{"formula": "[TeO2F4]²⁻ in aqueous solution", "case": "octahedral, singlet", "xc": "ωB97M-V/SMD//B3LYP-D4 with no outer waters", "Wiberg bond order of the Te–F bond": 0.40, "WBI for the terminal Te–oxo bond": 0.98}